DFT results

| Formula | System | Theory | Remark | Result |
|---|---|---|---|---|
| Si3H8* → SiH3SiH2* + SiH3* on the Ni/Si-terminated NiSi(010) surface (b < a < c) | - | harmonic transition-state theory on r2SCAN+rVV10//rev-vdW-DF2 | the same calculation in rev-vdW-DF2 missed its lab check on barriers; an adsorbate has partly split | log10 of the forward rate constant in s⁻¹ (200 °C) 6.6; log10 of the forward rate constant in s⁻¹ (300 °C) 7.5; log10 of the forward rate constant in s⁻¹ (400 °C) 8.1 |
| the reaction cyclo[C(CH(CH3)2)CHCH2C(CH3)CHCH]* → cymene* + H* on Ru(10-11) | cymene: p-cymene | harmonic transition-state theory on r2SCAN+rVV10//rev-vdW-DF2 | the same calculation in rev-vdW-DF2 missed its lab check on barriers; the saddle is mainly another motion than the bond's breaking | log10 of the forward rate constant in s⁻¹ (200 °C) 8.9; log10 of the forward rate constant in s⁻¹ (300 °C) 9.6; log10 of the forward rate constant in s⁻¹ (400 °C) 10.1; log10 of the backward rate constant in s⁻¹ (300 °C, per site at unit coverages) 0.5 |
| BHBr* dissociation to BBr* + H* at the (110) surface of molybdenum | - | harmonic transition-state theory on RPBE//rev-vdW-DF2 | - | log10 of the forward rate constant in s⁻¹ (200 °C) 11.1; log10 of the forward rate constant in s⁻¹ (300 °C) 11.5; log10 of the forward rate constant in s⁻¹ (400 °C) 11.7; log10 of the backward rate constant in s⁻¹ (300 °C, per site at unit coverages) 10.9 |
| surface reaction HCOOH* + F* ⟶ HCOO* + HF* on the Ir(211) slab | - | harmonic transition-state theory on RPBE//rev-vdW-DF2 | a lower minimum lies just before the saddle; the saddle is mainly another motion than the bond's breaking | log10 of the forward rate constant in s⁻¹ (200 °C, per site at unit coverages) 11.3; log10 of the forward rate constant in s⁻¹ (300 °C, per site at unit coverages) 11.4; log10 of the forward rate constant in s⁻¹ (400 °C, per site at unit coverages) 11.6 |
| CH3N* dissociation to CH3* + N* at the (111) surface of rhodium | - | harmonic transition-state theory on RPBE//rev-vdW-DF2 | - | log10 of the forward rate constant in s⁻¹ (200 °C) -3.9; log10 of the forward rate constant in s⁻¹ (300 °C) -0.9; log10 of the forward rate constant in s⁻¹ (400 °C) 1.2; log10 of the backward rate constant in s⁻¹ (300 °C, per site at unit coverages) 2.9 |
| elementary step CH3N* → CH3* + N* on the Al-terminated (110) surface of γ-TiAl | - | harmonic transition-state theory on optB88-vdW//rev-vdW-DF2 | the same calculation in rev-vdW-DF2 missed its lab check on barriers | log10 of the forward rate constant in s⁻¹ (200 °C) 2.5; log10 of the forward rate constant in s⁻¹ (300 °C) 4.3; log10 of the forward rate constant in s⁻¹ (400 °C) 5.7 |
| the reaction CH3CHCH* → CH3CCH* + H* on Mo/Si-terminated tetragonal MoSi2(110) | - | harmonic transition-state theory on RPBE//rev-vdW-DF2 | - | log10 of the forward rate constant in s⁻¹ (200 °C) 9.6; log10 of the forward rate constant in s⁻¹ (300 °C) 10.1; log10 of the forward rate constant in s⁻¹ (400 °C) 10.5; log10 of the backward rate constant in s⁻¹ (300 °C, per site at unit coverages) 6.7 |
| the reaction H2* + Cl* → HCl* + H* on Al-terminated θ-CuAl2(001) precovered with 9.6 Cl per nm² | 1.46 nm² cell | harmonic transition-state theory on RPBE//rev-vdW-DF2 | the surface itself rearranges; an adsorbed state may be short-lived; the layer has a lower arrangement that the search missed; the barrier may be too high, as the path starts above the reactants' lowest state; may include a further rebuilding of the surface | log10 of the forward rate constant in s⁻¹ (200 °C, per site at unit coverages) -8.4; log10 of the forward rate constant in s⁻¹ (300 °C, per site at unit coverages) -5.3; log10 of the forward rate constant in s⁻¹ (400 °C, per site at unit coverages) -3.1 |
| Al(CH2CHCH2)(C2H5)2(a) → Al(CH2CHCH2)(C2H5)(a) + C2H5(a), IrAl(110), Al/Ir termination | - | harmonic transition-state theory on rev-vdW-DF2 | this method missed its lab check on barriers | log10 of the forward rate constant in s⁻¹ (200 °C) 11.9; log10 of the forward rate constant in s⁻¹ (300 °C) 12.1; log10 of the forward rate constant in s⁻¹ (400 °C) 12.2; log10 of the backward rate constant in s⁻¹ (300 °C, per site at unit coverages) 8.3; log10 of the reaction probability per collision from the gas (300 °C) 0.0 |
| the reaction SiClN(C(CH3)(NCH(CH3)2))(CH(CH3)2)* → SiN(C(CH3)(NCH(CH3)2))(CH(CH3)2)* + Cl* on Si-terminated CoSi2(111) | - | harmonic transition-state theory on rev-vdW-DF2 | this method missed its lab check on barriers; the saddle is mainly another motion than the bond's breaking | log10 of the forward rate constant in s⁻¹ (200 °C) 4.1; log10 of the forward rate constant in s⁻¹ (300 °C) 5.6; log10 of the forward rate constant in s⁻¹ (400 °C) 6.6; log10 of the backward rate constant in s⁻¹ (300 °C, per site at unit coverages) 4.0 |
| elementary step star-C4(ads) → CCC(ads) + C(ads) on the Si termination of TaSi2(10-12) | star-C4: three bare carbon atoms around a fourth | harmonic transition-state theory on rev-vdW-DF2 | this method missed its lab check on barriers; the surface itself rearranges | log10 of the forward rate constant in s⁻¹ (200 °C) 4.4; log10 of the forward rate constant in s⁻¹ (300 °C) 6.0; log10 of the forward rate constant in s⁻¹ (400 °C) 7.1 |
| splitting of chemisorbed AlFI into adsorbed AlF and an iodine adatom on Al-terminated Al3Ta(110) | - | harmonic transition-state theory on optB88-vdW//rev-vdW-DF2 | the same calculation in rev-vdW-DF2 missed its lab check on barriers; the saddle has no imaginary mode on a rigid slab | log10 of the forward rate constant in s⁻¹ (200 °C) 6.7; log10 of the forward rate constant in s⁻¹ (300 °C) 7.9; log10 of the forward rate constant in s⁻¹ (400 °C) 8.7; log10 of the backward rate constant in s⁻¹ (300 °C, per site at unit coverages) 10.8 |